Al5Co3Ru2 (P-6m2); LDA; near-Fermi-level density of states (DOS, window half-width ≈ 0.2 eV): 0.880 states/eV per atom; near-E_F spin polarization: -7.97 %; highest spin moment of any atom: 0.805 Bohr magnetons
Zr2SiGe (Pmmm), constrained to the Ti2SiGe lattice; r²SCAN; mean nearest-neighbor separation: 2.627 Å; mean Zr-site bond distance (CN = 12): 2.801 Å